## MnFe2Ga3 (space group #65)
r2SCAN results
mean density of states in a window of roughly ±0.4 eV centred on E_F: 0.391 states/eV per atom
largest atomic spin magnetic moment: 3.340 Bohr magnetons

## Sr2Ag4SnGe3 (space group #115), neutral antisite Ge on the Ag sublattice (site 3 of 3), simulation box of 30 atoms
optPBE-vdW results
mean density of states in a window of roughly ±0.4 eV centred on E_F: 0.396 states/eV per atom

## Ca2AgGa3Al4 (space group P-4m2), neutral Ca interstitial, 30-atom cell
HSE06 results
mean density of states in a window of roughly ±0.4 eV centred on E_F: 0.228 states/eV per atom

## BaCu2InSe2S2 (space group #42)
PBEsol results
mean density of states in a window of roughly ±0.4 eV centred on E_F: 0.322 states/eV per atom
formation energy referenced to the I-42m phases of BaCu2InS4 and BaCu2InSe4: 12.33 meV per atom

## La4GeAsS2 (space group P2/m)
optPBE-vdW results
mean density of states in a window of roughly ±0.4 eV centred on E_F: 0.322 states/eV per atom

## PtAg4 (space group I4/m)
WC results
mean density of states in a window of roughly ±0.4 eV centred on E_F: 0.291 states/eV per atom

## Ti5In2 (space group #12)
HSE06 results
mean density of states in a window of roughly ±0.4 eV centred on E_F: 0.650 states/eV per atom

## In3Ga3AsSb5 (space group #8), neutral In interstitial, simulation box of 36 atoms
SCAN+rVV10 results
mean density of states in a window of roughly ±0.4 eV centred on E_F: 0.126 states/eV per atom

## Mg3ZrPd4 (space group #123), neutral antisite Pd on the Mg sublattice (8-fold site), simulation box of 32 atoms
BEEF-vdW results
mean density of states in a window of roughly ±0.4 eV centred on E_F: 0.558 states/eV per atom

## CoFePd3Ni3 (space group #99)
r2SCAN results
mean density of states in a window of roughly ±0.4 eV centred on E_F: 1.065 states/eV per atom
spin polarisation near the Fermi level: -72.17 %
largest atomic spin magnetic moment: 3.385 Bohr magnetons

## ordered Zr0.75Ti0.25N (space group #139)
r2SCAN+rVV10 results
mean density of states in a window of roughly ±0.4 eV centred on E_F: 0.393 states/eV per atom

## cubic perovskite strontium ferrate(IV), Ba replacing Sr, 1 out of 7
PBEsol results
mean density of states in a window of roughly ±0.4 eV centred on E_F: 0.245 states/eV per atom
spin polarisation near the Fermi level: -31.62 %
total spin magnetic moment of the cell: 23.69 Bohr magnetons
largest atomic spin magnetic moment: 2.686 Bohr magnetons

## CaAu6Zn6 (space group #12), Ag replacing Zn (site 2 of 2), 1 out of 12
r2SCAN results
mean density of states in a window of roughly ±0.4 eV centred on E_F: 0.282 states/eV per atom

## NbRhAs2 (space group Pnma), Au substituting for Rh, 1 in 8
r2SCAN results
mean density of states in a window of roughly ±0.4 eV centred on E_F: 0.376 states/eV per atom

## AuAgIn (space group I4mm), Mg substituting for In, 11.1% Mg
optB88-vdW results
mean density of states in a window of roughly ±0.4 eV centred on E_F: 0.299 states/eV per atom

## La3Sn4Bi (space group #140), neutral Bi vacancy, simulation box of 32 atoms
HSE06 results
mean density of states in a window of roughly ±0.4 eV centred on E_F: 0.477 states/eV per atom

## TiSnS3Se (space group #44)
HLE17 results
mean density of states in a window of roughly ±0.4 eV centred on E_F: 0.179 states/eV per atom

## Ti3Ta3Ge4 (space group #5), neutral Ti vacancy (site 1 of 2), simulation box of 30 atoms
HSE06 results
mean density of states in a window of roughly ±0.4 eV centred on E_F: 0.359 states/eV per atom

## Ba2Sr3In5Sn (space group #187), neutral antisite In on the Sr sublattice (5-fold site), simulation box of 33 atoms
PBEsol results
mean density of states in a window of roughly ±0.4 eV centred on E_F: 0.518 states/eV per atom

## Pd5Cu2Sb (space group #12)
HSE06 results
mean density of states in a window of roughly ±0.4 eV centred on E_F: 0.294 states/eV per atom

## AlB2-type VB2 (space group P6/mmm), W substituting for V, 1 in 8
HSE06 results
mean density of states in a window of roughly ±0.4 eV centred on E_F: 0.273 states/eV per atom

## D024 ZrPt3 (space group #194), Hf replacing Zr (site 2 of 2), 1 out of 8
PBEsol results
mean density of states in a window of roughly ±0.4 eV centred on E_F: 0.210 states/eV per atom

## CaNi5Al7 (space group #44), neutral antisite Al on the Ni sublattice (next to 6 Al and 4 Ni), simulation box of 26 atoms
LDA results
mean density of states in a window of roughly ±0.4 eV centred on E_F: 0.409 states/eV per atom

## Co2GaGe (space group #225)
r2SCAN+rVV10 results
mean density of states in a window of roughly ±0.4 eV centred on E_F: 0.333 states/eV per atom
spin polarisation near the Fermi level: 22.81 %
largest atomic spin magnetic moment: 0.803 Bohr magnetons